Simulation summary

Ga on Si's site near the interface of Si3N4 on the polar faces of Al0.25Ga0.75N, 2.8 Å into the amorphous Si3N4 from interface 2, the N face, (000-1), of Al0.25Ga0.75N against Si3N4, at a site bonded to 4 N, Fermi level at the VBM of Al0.25Ga0.75N, against α-Ga and Si; HISS (remark: one site in one model; not converged with the cell's size; a hybrid's energy for a metal is a doubtful reference; not checked against measurements); formation energy of the defect with charge q = +1: -2.00 eV; formation energy of the defect with charge q = 0: 0.57 eV; formation energy of the defect with charge q = -1: 2.34 eV; formation energy of the defect with charge q = -3: 12.90 eV
Al(N(CH3)2)(hfac) adsorbed on Al/Cu-terminated η2-CuAl(001) (axes b < c < a), hfac: hexafluoroacetylacetonate; rev-vdW-DF2 (remark: this method missed its lab check); formation energy with respect to solid Al and gas-phase CH4, NH3, H2O, HF and H2: 6.51 eV